DFT results

When the In3Ga2As4Sb(010) surface [#8] (4.2 Å slab) is calculated with LDA, the ionization potential is 5.24 eV. We ran GGA-PBEsol on ordered Hf2.5Ti1.5Zn [#38] and found that its volume is 18.4 Å³/atom. We ran PET-OMat-S (machine-learned potential) on Sc3CoCu2 [#123] (remark: without LO-TO splitting) and found that its highest zone-center phonon is 262 cm-1. When a neutral Ta-on-Nb antisite in TaNbRu4Co2 [P4/mmm] (32-atom cell, from the pure elements) is calculated with r²SCAN, the formation energy is -0.22 eV. We ran GGA-PBEsol on Rh at the Ge position (site 2 of 2) in germanium diselenide (GeSe2) [#43] (1 of 12 replaced) and found that its substitution energy is 0.80 eV. When the corundum-type indium sesquioxide(11-20) surface (5.5 Å slab) is calculated with PBEsol+D3, the ionization potential is 6.29 eV. In experiments on In2O3 (Ia-3), the ionisation energy is 8.15 eV. We ran r2SCAN+SOC on the CuTiGe(010) surface [#62] (9.5 Å slab) and found that its calculated band gap is 0.00 eV. We ran r2SCAN+D3(BJ)-ATM on W at the Sc position in rocksalt scandium monosulfide [#225] (1 of 16 replaced) and found that its density of states within about 0.4 eV of the Fermi level is 0.505 states/eV per atom. We ran HSE on a neutral vacant Y site in Y2Ni4ZnAs3 [#115] (cell size N_atoms = 30) and found that its density of states within about 0.4 eV of the Fermi level is 0.393 states/eV per atom. When the K3CrH6(110) surface [#225] (8.9 Å slab) is calculated with HSE, the ionization potential is 5.21 eV. We ran PBE0@PBE on ordered Mg0.5Zn0.5O [#156] and found that its calculated widest gap near the Fermi level is 4.153 eV and its calculated gap between filled and empty levels is 4.153 eV. When Mg0.5Zn0.5O (alloy) is measured, the band gap is 4.5 eV (film). When the (101) surface of Zr4CuAs [P4/mcc] (8.3 Å film) is calculated with HSE, the work function is 3.53 eV. When neutral N at an interstitial site in Ti2Ir9Ni [#123] (48-atom supercell, elemental reference states) is calculated with GGA-PBEsol, the formation energy is 1.18 eV. When a (100) film of Ta4Mo (about 11 Å thick ({210} on the underlying cubic axes), with Zr for the outermost Ta) is calculated with HSE, the density of states within about 0.2 eV of the Fermi level is 0.896 states/eV per atom. When Pt3TiTeSe7 [#8] is calculated with HSE06+D3(BJ), the calculated band gap is 0.00 eV. When Cl at the F position (site 2 of 3) in chromium pentafluoride (CrF5) [#15] (1 of 30 replaced) is calculated with rVV10, the net spin moment of the cell is 6 μB and the largest spin moment on one atom is 0.876 μB. When Sn at the Si position in AlSiCN [#156] (1 of 18 replaced) is calculated with LDA (remark: doubtful: it includes the strain energy of another functional's geometry), the substitution energy is 3.29 eV. We ran r²SCAN on Ge at the Si position in MnP-type palladium monosilicide [#62] (1 of 16 replaced) and found that its density of states within about 0.4 eV of the Fermi level is 0.265 states/eV per atom. When Se substituting for Cl (3-fold site) in K4W2OCl10 [Fmmm] (1 in 20) is calculated with LDA, the density of states within about 0.4 eV of the Fermi level is 0.550 states/eV per atom. We ran PET-OMat-S+D3(BJ) (machine-learned potential) on SnPt3S4Se4 [Cm] and found that its volume is 20.3 Å³/atom. We ran optB88-vdW on antimony(III) selenide (Sb2Se3) [#11] (remark: doubtful: it includes the strain energy of another functional's geometry) and found that its formation energy is -0.18 eV/atom. Measurements on Sb2Se3 (Pnma) find a formation enthalpy of -128.7 kJ/mol (298.15 K, weighted average of two determinations, calorimetry). We ran HSE on Tl2ReBr6 [C2/m] (remark: not the ground state) and found that its magnetic moment is 0.33 μB/atom. When the (11-20) surface of Ni2AgCuAl6 [P3m1] (8.2 Å film) is calculated with mBEEF (remark: doubtful: it includes the strain energy of another functional's geometry), the surface energy is 1.35 J/m2. We ran HSE on the (11-20) surface of Cs2KI3 [P-3m1] (10.5 Å film) and found that its calculated band gap is 4.42 eV.